DFT results

## AcNa3O3 (Pm-3m, #221)
r2SCAN results
electronic permittivity by r2SCAN: 3.41

## Cs3Co2O5 (Cm)
r2SCAN+U results
magnetic moment: 0.0 μB/atom

## K2AuSb (Cmcm)
r2SCAN+rVV10 results
density: 5.02 g/cm³
energy above competing phases: -37 meV/atom
cohesive energy: 2.70 eV/atom

## TlTaF6 (R-3)
r2SCAN results
volume: 19 Å³/atom

## FeN2Ti (R-3m, #166)
r2SCAN+rVV10 results
largest atomic moment: 3.49 μB
magnetisation: 0.00 T
size of the spin polarisation at Fermi level: 0.0 %
lead of parallel spins over the best other order: -39 meV per magnetic atom

## Ir2LuSi2 (P4/nmm, #129)
r2SCAN results
density: 12.61 g/cm³
energy above competing phases: 30 meV/atom
cohesive energy: 6.67 eV/atom
states at Fermi level: 0.41 per eV per atom

## LiPtPu (P63/mmc, #194)
PBE results
density: 12.81 g/cm³
energy above competing phases: 32 meV/atom
cohesive energy: 4.02 eV/atom
states at Fermi level: 2.51 per eV per atom

## N2NaRe (R-3m, #166)
r2SCAN results
bulk modulus: 163 GPa

## Fe3NNa2O4 (P21, #4)
r2SCAN results
largest atomic moment: 3.51 μB
magnetisation: 0.00 T
lead of parallel spins over the best other order: -552.9 meV per magnetic atom

## Li3SbS4 (P-421c)
r2SCAN results
volume: 21 Å³/atom

## Cl2CoNSr2 (Immm, #71), double counting: following, kelvin: 600
PBEsol+DMFT at 600 K results
magnetic ions' share of the states at the poorer edge of the gap by DMFT, taken as 0 if there is no gap or a wide band sets it: 0.0 %

## CrO6Si2 (P42/mnm, #136)
r2SCAN+U results
formation energy: -2.6 eV/atom

## Cr2FeO6Ti (R3, #146)
r2SCAN results
largest atomic moment: 3.49 μB
magnetisation: 0.47 T
lead of parallel spins over the best other order: -46 meV per magnetic atom

## Hf5Mg2O12 (P-1, #2)
r2SCAN results
magnetic moment: 0.0 μB/atom

## Ba2CuO4Pd (P21/m, #11)
r2SCAN+rVV10 results
calculated least direct gap: 0.62 eV

## Ag2PdO2 (Immm)
the learned potential PET-MAD, at its own relaxed structure and not DFT's results
volume, as a learned potential alone relaxes it: 13.69 Å³ per atom
formation energy, as a learned potential alone relaxes it: -0.319 eV per atom
energy above rivals, as a learned potential alone relaxes it: 32 meV per atom

## Cs2Li4Mo3O12 (P1, #1), compare: elements
RPBE results
volume in RPBE: 20.86 Å³ per atom
formation energy in RPBE: -2.108 eV per atom

## Ca2CrWO6 (C2/m)
r2SCAN results
density: 6.04 g/cm³
energy above competing phases: 44 meV/atom
cohesive energy: 6.05 eV/atom
states at Fermi level: 0.22 per eV per atom

## B6NiSc2 (Pmma, #51)
PBE results
shear modulus: 158 GPa
Young's modulus: 374 GPa

## Ce2Ru9Zn8 (R-3m)
r2SCAN results
volume: 16 Å³/atom

## Ag3As2K3 (R-3m, #166)
PBE results
density: 4.27 g/cm³
energy above competing phases: -52 meV/atom
cohesive energy: 2.39 eV/atom

## ThOF2 (Pnma)
HSE06 results
calculated least direct gap: 6.93 eV

## Br5HfI2Mo (Pc, #7)
r2SCAN+U+rVV10 results
largest atomic moment: 2.29 μB
magnetisation: 0.00 T
lead of parallel spins over the best other order: -121 meV per magnetic atom

## NpO5Rb3 (P4/mmm, #123)
r2SCAN results
magnetic moment: 0.0 μB/atom

## AlAs2MnNa (P-4m2, #115)
r2SCAN results
density: 3.47 g/cm³
energy above competing phases: 86 meV/atom
cohesive energy: 3.30 eV/atom

## Ba2CoO3 (P4/nmm)
r2SCAN results
formation energy: -2.2 eV/atom

## tetragonal BaCoS2 (P4/nmm), double counting: following, kelvin: 600
PBEsol+DMFT at 600 K results
magnetic ions' share of the states at the poorer edge of the gap by DMFT, taken as 0 if there is no gap or a wide band sets it: 49 %

## Al2BiO6Rb (C2/m, #12)
r2SCAN+rVV10 results
bulk modulus: 65 GPa

## EuNiP (P63/mmc)
r2SCAN results
shear modulus: 51 GPa
Young's modulus: 130 GPa

## AsF6NaRb2 (Fm-3m, #225)
HSE06 results
formation energy: -2.6 eV/atom

## BrGaS (P3m1, #156)
r2SCAN+rVV10 results
calculated excess of a free layer's least direct gap over its band gap: 0.00 eV
depth of a free layer's highest filled level below the vacuum's: 6.18 eV
step in the vacuum level across a free layer: 0.77 eV
calculated excess of a free layer's band gap over the crystal's: 0.23 eV
net moment of a free layer: 0 μB per nm²

## Mn2Si6Ti (C222, #21), spin-paired calculation
r2SCAN results
calculated band gap: 0.3 eV